First-principles data

Q: What does GW (G0W0@HSE06) give for Sr2PbO4-type Cd₂SnO₄ (+0.75% uniaxial strain along [001])?
A: The calculated band gap is 2.13 eV.

Task: estimate the BLYP result for Ta₂CrIr (space group P4/mmm).
Answer: wavenumber of the lowest-lying optical phonon at the Brillouin zone centre (negative if imaginary) 98.02 cm⁻¹

Q: What does LDA give for GaB2P3 (space group P3m1) (-0.8% biaxial strain in the (0001) plane)?
A: The volume is 13.9 A^3/atom.

Task: estimate the SCAN+rVV10 result for Ag2PbSTe2 (space group Cmc21) (remark: doubtful: it includes the strain energy of another functional's geometry).
Answer: ΔEf -0.05 eV/atom

Q: What does CHGNet 0.3.0 (machine-learned potential) give for Y₂In₂GaN₅ (space group R-3m) (-2.25% biaxial strain in the (10-10) plane, other dimensions held) (remark: without LO-TO splitting)?
A: The ω_max(Γ) is 563 cm⁻¹.

Q: What does LDA give for Al₄P₂AsSb (space group Pmm2)?
A: The ΔEf is -0.45 eV/atom.

Task: estimate the HSEsol result for Ti₆C₅ (space group C2/m).
Answer: electronic density of states near the Fermi level (within about 0.4 eV) 0.219 states/eV per atom

Q: What does GGA-PBEsol give for CuPN₂ (space group I-42d) (+2.25% uniaxial strain along [110]) (remark: doubtful: two programs disagree under PBEsol)?
A: The isotropic average of the lattice thermal conductivity tensor at room temperature is 11.22 W m⁻¹ K⁻¹, the in-plane (⊥ c) lattice thermal conductivity at room temperature is 10.64 W m⁻¹ K⁻¹ and the average κL at room temperature (isotopically pure) is 11.26 W m⁻¹ K⁻¹.

Task: estimate the GGA-PBEsol result for Na₂Ag₃Br₅ (space group C2/m).
Answer: volume 24.0 A^3/atom

Task: estimate the GGA-PBEsol result for In₂GaBAs₄ (space group Pmm2).
Answer: B0 70 GPa

Q: What does rVV10 give for Ti₃S₃Se₂Te (space group R3)?
A: The volume is 22.2 A^3/atom.

Task: estimate the MS1 result for KCd₂InTe₂Se₂ (space group Fmm2) (remark: doubtful: the cell and its end members may not have kept one structure).
Answer: mixing energy relative to KCd₂InSe₄ and KCd₂InTe₄ in the I-42m structure -2.857 meV atom⁻¹

Task: estimate the WC result for VIr₃ (space group P6₃/mmc) (remark: doubtful).
Answer: electronic density of states near the Fermi level (within about 0.2 eV) 0.389 states/eV per atom

Q: What does PET-MAD-S 1.6 (machine-learned potential) give for Ga3Al3Sb5As (space group P3m1)?
A: The polycrystalline shear modulus in the Voigt-Reuss-Hill approximation is 30.93 GPa, the VRH-averaged elastic modulus E is 77.82 GPa, the C11 is 98.13 GPa, the C12 is 36.46 GPa, the C13 is 24.19 GPa and the C33 is 116.7 GPa.

Q: What does GGA-PBEsol give for PbMg₄Te₂SSe₂ (space group Cm)?
A: The volume is 23.5 A^3/atom.

Task: estimate the WC result for NbRh₃ (space group Pm-3m).
Answer: wavenumber of the lowest-lying optical phonon at the Brillouin zone centre (negative if imaginary) 151.5 cm⁻¹

Task: estimate the PET-MAD-S 1.6 (machine-learned potential) result for Sn2HfSiO8 (space group Imm2) (remark: without LO-TO splitting).
Answer: ω_max(Γ) 839 cm⁻¹

Task: estimate the r²SCAN result for B₄N₂PAs (space group P3m1) (at 6 GPa).
Answer: volume 9.0 A^3/atom

Task: estimate the PET-OMAD-S+D3(BJ) (machine-learned potential) result for Li₂AgAuSnS₄ (space group I222) (remark: doubtful: it relaxed to a cell whose proportions differ from the given one's by over 8%; without LO-TO splitting).
Answer: ω_max(Γ) 442 cm⁻¹

Q: What does HSE give for TaWSiC3 (space group P3m1)?
A: The C33 is 458.7 GPa, the C44 is 61.39 GPa, the VRH Poisson's ratio is 0.317, the vL (polycrystal) is 6.220 km s⁻¹, the polycrystalline transverse sound velocity is 3.220 km s⁻¹ and the Debye temperature from elastic constants is 465.1 K.

Task: estimate the HSE result for Ta₂SiC (space group P6₃/mmc) (on the lattice of Ta2GaC).
Answer: electronic density of states near the Fermi level (within about 0.2 eV) 0.422 states/eV per atom

Q: What does GGA-PBEsol give for PtAg₂ (space group Cmcm)?
A: The ΔEf is 0.03 eV/atom.

Q: What does SCAN+rVV10 give for CaMg₂NAs (space group P4/mmm)?
A: The ΔEf is -1.03 eV/atom.

Q: What does GGA-PBEsol give for Sc₃Pt₂Al (space group Immm) (-2% biaxial strain in the (001) plane)?
A: The volume is 18.1 A^3/atom.